Computed values

| Formula | System | Theory | Remark | Stable charge across the gap of amorphous InGaZnO4 [e] |
|---|---|---|---|---|
| interstitial H near the interface of amorphous SiO2 on amorphous InGaZnO4 (model 2) | 3.5 Å into the amorphous InGaZnO4 from interface 2, bonded to 1 O at charge +1, bonded to 1 Ga + 1 In at charge -1 | TASK | one site in one model; shallow levels aren't counted; its depth differs with its charge | 1 |
| an O vacancy with added H near the interface of amorphous Al2O3 on amorphous InGaZnO4 | 5.1 Å into the amorphous Al2O3 from interface 1 | hybrid DFT (HSE06) | one site in one model; shallow levels aren't counted; the passivant doesn't stay bonded at the defect | 3 |